Computed values

AuInGa3 (P21/m, no. 11) by DFT-r2SCAN => principal component of the electric field gradient at the gold site 7.94 ×10²¹ V/m², Au-site field-gradient asymmetry parameter 0.07, absolute value of the nuclear quadrupole coupling constant of gold 105 MHz, Au NQR frequency ν_NQR (highest line) 52.5 MHz
CsCr4VSe8 (P-1, no. 2) by DFT-r2SCAN => principal component of the electric field gradient at the cesium site 9.10 ×10²¹ V/m², Cs-site field-gradient asymmetry parameter 0.47, absolute value of the nuclear quadrupole coupling constant of cesium 0.755 MHz, Cs NQR frequency ν_NQR (highest line) 0.158 MHz, principal component of the electric field gradient at the vanadium site -6.36 ×10²¹ V/m², V-site field-gradient asymmetry parameter 0.39
LiAuAl (P63/mmc) by DFT-r2SCAN => principal component of the electric field gradient at the gold site 16.1 ×10²¹ V/m², Au-site field-gradient asymmetry parameter 0.00, absolute value of the nuclear quadrupole coupling constant of gold 213 MHz, Au NQR frequency ν_NQR (highest line) 106 MHz
BaPtCu2 (R3m, no. 160) by DFT-r2SCAN => principal component of the electric field gradient at the platinum site 31.3 ×10²¹ V/m², Pt-site field-gradient asymmetry parameter 0.00
WRh2Ir (Ama2, no. 40) by DFT-r2SCAN => principal component of the electric field gradient at the iridium site -7.09 ×10²¹ V/m², Ir-site field-gradient asymmetry parameter 0.26, absolute value of the nuclear quadrupole coupling constant of iridium 140 MHz, Ir NQR frequency ν_NQR (highest line) 70.8 MHz
Na2CaHgF6 (R3, no. 146) by DFT-r2SCAN => principal component of the electric field gradient at the mercury site 6.22 ×10²¹ V/m², Hg-site field-gradient asymmetry parameter 0.00
Ni3PdN (Pm-3m) by DFT-r2SCAN => principal component of the electric field gradient at the nickel site 2.76 ×10²¹ V/m², absolute value of the nuclear quadrupole coupling constant of nickel 10.8 MHz, Ni NQR frequency ν_NQR (highest line) 5.41 MHz, principal component of the electric field gradient at the palladium site 0.00 ×10²¹ V/m²
TlFeOsO6 (P312, no. 149) by r²SCAN+U => principal component of the electric field gradient at the thallium site 0.09 ×10²¹ V/m², principal component of the electric field gradient at the osmium site 0.05 ×10²¹ V/m², Os-site field-gradient asymmetry parameter 0.00
K2Tl2IrO6 (C2/m, no. 12) by DFT-r2SCAN => principal component of the electric field gradient at the iridium site 12.3 ×10²¹ V/m², Ir-site field-gradient asymmetry parameter 0.16, absolute value of the nuclear quadrupole coupling constant of iridium 243 MHz, Ir NQR frequency ν_NQR (highest line) 122 MHz
SrYAuSe2S (Cmcm, no. 63) by DFT-r2SCAN => principal component of the electric field gradient at the gold site 6.11 ×10²¹ V/m², Au-site field-gradient asymmetry parameter 0.93, absolute value of the nuclear quadrupole coupling constant of gold 80.8 MHz, Au NQR frequency ν_NQR (highest line) 45.9 MHz
V2CuAu (P4mm) by DFT-r2SCAN => principal component of the electric field gradient at the gold site -14.1 ×10²¹ V/m², Au-site field-gradient asymmetry parameter 0.00
Ca2Au6Ge (P-3m1, no. 164) by DFT-r2SCAN => principal component of the electric field gradient at the gold site -11.0 ×10²¹ V/m², Au-site field-gradient asymmetry parameter 0.23
Au6In2Ga (P-3m1) by DFT-r2SCAN => principal component of the electric field gradient at the gold site 27.2 ×10²¹ V/m², Au-site field-gradient asymmetry parameter 0.59, absolute value of the nuclear quadrupole coupling constant of gold 360 MHz, Au NQR frequency ν_NQR (highest line) 190 MHz
RbAcHgSe3 (P21/m, no. 11) by r²SCAN+rVV10 => principal component of the electric field gradient at the mercury site 14.9 ×10²¹ V/m², Hg-site field-gradient asymmetry parameter 0.27
Sr3Au2Bi2 (C2/m, no. 12) by r²SCAN+rVV10 => principal component of the electric field gradient at the gold site 34.7 ×10²¹ V/m², Au-site field-gradient asymmetry parameter 0.02, absolute value of the nuclear quadrupole coupling constant of gold 460 MHz, Au NQR frequency ν_NQR (highest line) 230 MHz
Ba2RuPtGa6 (R-3m) by DFT-r2SCAN => principal component of the electric field gradient at the ruthenium site -0.83 ×10²¹ V/m²
Hg2Ge2AsP3 (C2, no. 5) by DFT-r2SCAN => principal component of the electric field gradient at the mercury site 11.8 ×10²¹ V/m², Hg-site field-gradient asymmetry parameter 0.18, absolute value of the nuclear quadrupole coupling constant of mercury 110 MHz, Hg NQR frequency ν_NQR (highest line) 55.4 MHz
Cr2Rh8Pt (C2/m, no. 12) by DFT-r2SCAN => principal component of the electric field gradient at the platinum site -1.51 ×10²¹ V/m², Pt-site field-gradient asymmetry parameter 0.70
Pt2Zn3 (C2/m, no. 12) by DFT-r2SCAN => principal component of the electric field gradient at the platinum site -13.5 ×10²¹ V/m², Pt-site field-gradient asymmetry parameter 0.34
Y3Mg3PdCuAu (P-6, no. 174) by DFT-r2SCAN => principal component of the electric field gradient at the gold site 21.0 ×10²¹ V/m², Au-site field-gradient asymmetry parameter 0.00, absolute value of the nuclear quadrupole coupling constant of gold 278 MHz, Au NQR frequency ν_NQR (highest line) 139 MHz
Ag6Au2Al (C2/m, no. 12) by DFT-r2SCAN => principal component of the electric field gradient at the gold site -3.42 ×10²¹ V/m², Au-site field-gradient asymmetry parameter 0.13, absolute value of the nuclear quadrupole coupling constant of gold 45.2 MHz, Au NQR frequency ν_NQR (highest line) 22.7 MHz
AuGeS (Amm2, no. 38) by DFT-r2SCAN => principal component of the electric field gradient at the gold site 24.9 ×10²¹ V/m², Au-site field-gradient asymmetry parameter 0.03, absolute value of the nuclear quadrupole coupling constant of gold 330 MHz, Au NQR frequency ν_NQR (highest line) 165 MHz
Ti2Fe2IrPdAl2 (P-4m2, no. 115) by DFT-r2SCAN => principal component of the electric field gradient at the iridium site -2.34 ×10²¹ V/m², Ir-site field-gradient asymmetry parameter 0.37
La6RuSn2 (P-62m, no. 189), Sn-119 Moessbauer spectrometry by DFT-r2SCAN => principal component of the electric field gradient at the tin site -1.66 ×10²¹ V/m²
YPtZnGe2 (I-4m2) by DFT-r2SCAN => principal component of the electric field gradient at the platinum site -6.49 ×10²¹ V/m², Pt-site field-gradient asymmetry parameter 0.00
Fr4HgP2 (R-3m, no. 166) by r²SCAN+rVV10 => principal component of the electric field gradient at the mercury site -77.5 ×10²¹ V/m², Hg-site field-gradient asymmetry parameter 0.00, absolute value of the nuclear quadrupole coupling constant of mercury 725 MHz, Hg NQR frequency ν_NQR (highest line) 362 MHz
Sr3Pt2Au2Ge4 (Immm, no. 71) by DFT-r2SCAN => principal component of the electric field gradient at the platinum site 11.4 ×10²¹ V/m², Pt-site field-gradient asymmetry parameter 0.07, principal component of the electric field gradient at the gold site 35.9 ×10²¹ V/m², Au-site field-gradient asymmetry parameter 0.31, absolute value of the nuclear quadrupole coupling constant of gold 474 MHz, Au NQR frequency ν_NQR (highest line) 241 MHz
La4NiIr2 (C2/m) by DFT-r2SCAN => principal component of the electric field gradient at the iridium site -26.4 ×10²¹ V/m², Ir-site field-gradient asymmetry parameter 0.12
HgS2O6F2 (P-3, no. 147) by r²SCAN+rVV10 => principal component of the electric field gradient at the mercury site -2.67 ×10²¹ V/m², Hg-site field-gradient asymmetry parameter 0.00, absolute value of the nuclear quadrupole coupling constant of mercury 25.0 MHz, Hg NQR frequency ν_NQR (highest line) 12.5 MHz
Sc2ZrNiAu2Al3 (Amm2, no. 38) by DFT-r2SCAN => principal component of the electric field gradient at the gold site -11.7 ×10²¹ V/m², Au-site field-gradient asymmetry parameter 0.99, absolute value of the nuclear quadrupole coupling constant of gold 155 MHz, Au NQR frequency ν_NQR (highest line) 89.3 MHz
La5Au (Cm, no. 8) by DFT-r2SCAN => principal component of the electric field gradient at the gold site 15.0 ×10²¹ V/m², Au-site field-gradient asymmetry parameter 0.79, absolute value of the nuclear quadrupole coupling constant of gold 198 MHz, Au NQR frequency ν_NQR (highest line) 109 MHz
Cs8AuI4Cl3 (R-3m, no. 166) by r²SCAN+rVV10 => principal component of the electric field gradient at the gold site -2.06 ×10²¹ V/m², Au-site field-gradient asymmetry parameter 0.00, absolute value of the nuclear quadrupole coupling constant of gold 27.3 MHz, Au NQR frequency ν_NQR (highest line) 13.6 MHz